formula  case  functional  remark  result
gaseous Mo(allyl)(CO)2  name: (allyl)dicarbonylmolybdenum  ωB97M-V//ωB97X-D3(BJ)  a ground state's spin is unsure  ground-state 2S + 1 value 2
gaseous OsO⁻  anion of: osmium monoxide  ωB97M-V//ωB97X-D3(BJ)  -  ground-state 2S + 1 value 4
gaseous MoCl4(NMe2)⁻  anion of: tetrachloro(dimethylamido)molybdenum  ωB97M-V//ωB97X-D3(BJ)  -  ground-state 2S + 1 value 3
gaseous IrFCl2  name: dichlorofluoroiridium  ωB97M-V//ωB97X-D3(BJ)  -  ground-state 2S + 1 value 3
gaseous ScH⁻  anion of: scandium monohydride  ωB97M-V//ωB97X-D3(BJ)  -  ground-state 2S + 1 value 2
gaseous TeOBr⁻  anion of: bromooxotellurium  ωB97M-V//ωB97X-D3(BJ)  a ground state's spin is unsure  ground-state 2S + 1 value 1
gaseous Sn(NMe2)⁻  anion of: (dimethylamido)tin  ωB97M-V//ωB97X-D3(BJ)  -  ground-state 2S + 1 value 3
gaseous IrF5⁻  anion of: iridium pentafluoride  ωB97M-V//ωB97X-D3(BJ)  -  ground-state 2S + 1 value 2
gaseous Sn(nacnac)2  nacnac: N,N'-dimethyl-2,4-pentanediiminato  ωB97M-V//PBE0-D3(BJ)  -  spin multiplicity of the lowest-energy spin state 1
gaseous PN  name: phosphorus mononitride  ωB97M-V//ωB97X-D3(BJ)  -  ground-state 2S + 1 value 1
gaseous Sn(tBu)⁻  anion of: (tert-butyl)tin  ωB97M-V//ωB97X-D3(BJ)  -  ground-state 2S + 1 value 3
gaseous MnMe(CO)2⁺  cation of: dicarbonyl(methyl)manganese  ωB97M-V//ωB97X-D3(BJ)  -  ground-state 2S + 1 value 6
gaseous Rh(C2H4)⁻  anion of: (ethylene)rhodium  ωB97M-V//ωB97X-D3(BJ)  spin-contaminated  ground-state 2S + 1 value 1
gaseous AlMe(nPr)⁻  anion of: methyl(propyl)aluminium  ωB97M-V//ωB97X-D3(BJ)  -  ground-state 2S + 1 value 1
gaseous HfF3  -  ωB97M-V//PBE0-D3(BJ)  -  spin multiplicity of the lowest-energy spin state 2
gaseous Ga(dmamp)  dmamp: 1-dimethylamino-2-methyl-2-propoxo  ωB97M-V//PBE0-D3(BJ)  -  spin multiplicity of the lowest-energy spin state 1
gaseous WSCl2  name: dichlorosulfidotungsten  ωB97M-V//ωB97X-D3(BJ)  a ground state's spin is unsure  ground-state 2S + 1 value 3
gaseous RuEt(CO)  name: carbonyl(ethyl)ruthenium  ωB97M-V//ωB97X-D3(BJ)  -  ground-state 2S + 1 value 2
gaseous Ir(EtCp)(CO)  name: carbonyl(ethylcyclopentadienyl)iridium  ωB97M-V//ωB97X-D3(BJ)  a ground state's spin is unsure  ground-state 2S + 1 value 3
gaseous Al(OH2)⁻  rearranged, anion of: aquaaluminium  ωB97M-V//ωB97X-D3(BJ)  -  ground-state 2S + 1 value 1
gaseous WCp2  -  ωB97M-V//ωB97X-D3(BJ)  -  2S + 1 of the lowest-energy spin state 3
gaseous PtMe3⁻  anion of: trimethylplatinum  ωB97M-V//ωB97X-D3(BJ)  -  ground-state 2S + 1 value 1
gaseous RhF2(NH2)⁻  anion of: amidodifluororhodium  ωB97M-V//ωB97X-D3(BJ)  -  ground-state 2S + 1 value 2
gaseous Mo(CO)5(N2)  -  ωB97M-V//PBE0-D3(BJ)  -  spin multiplicity of the lowest-energy spin state 1